Computed values

Sb in place of Si at the coincidence-lattice heterointerface of C54 TiSi<sub>2</sub>(001) and Ta-terminated WC-type TaN(0001), most stable site, solute coverage 1 atom/1.38 nm², coincidence of 7:19 surface cells, twist angle 4.2°, in-plane strain in TaN of -1.2% and -1.8%, axes ordered a < b < c
functional: r²SCAN
remark: an idealized interface, with no sites tried inside the TaN; the host has moments that may be an artifact
nearest Ti neighbour distance from the Sb solute: 2.64 angstrom
nearest Si neighbour distance from the Sb solute: 2.78 angstrom
QTAIM charge of the Sb solute: -0.65 e
site volume of the Sb solute from Voronoi tessellation: 16.1 Å^3